Q: What does HSE06 ΔSCF on r2SCAN+rVV10 geometries give for an N atom (in C8H25HfN4; bonded to 2 C and Hf, and to Hf of the surface) of reacted Hf(NMe2)4 (turned into C8H25HfN4 (with H from the slab, on Hf and O)) on amorphous HfO2 with 6.7 OH per nm² (coverage 0.84 per nm²) (remark: not checked against measurements; one small patch, and a learned potential made the glass; other products may be lower)?
A: The N 1s XPS chemical shift vs. N bonded to 2 C and one Hf in gaseous tetrakis(dimethylamido)hafnium is -0.46 eV.

Q: What does PBEsol ΔSCF on r2SCAN geometries give for an O atom (bonded to 1 Hf at 2.04 Å and 3 W at 2.09 to 2.16 Å; 1.2 Å outside the electrode's outer plane) in a stack of metal-insulator-metal structure with W(110) electrodes and an amorphous HfO₂ dielectric (remark: atoms' shifts narrowly missed their lab check; one small model of the interface; the stack has a lower, rebuilt form; the oxide's binding energies are probably too high)?
A: The Fermi-level-referenced O 1s binding energy (calibrated with one measured line) is 531.87 eV.